Computed values

copper aluminum tin sulfide (CuAlSnS4) in I-4 | HISS | computed smallest direct gap: 3.128 eV | hole mass (harmonic mean over directions): 0.627 m_e
titanium gold nitride (Ti3AuN) in Pm-3m, (001) in-plane biaxial strain of +3% | PBEsol+DMFT | largest lasting moment of a d shell in the paramagnet: 0.327 μB | largest instantaneous moment of a d shell: 1.609 μB | mass enhancement of the quasiparticles: 1.413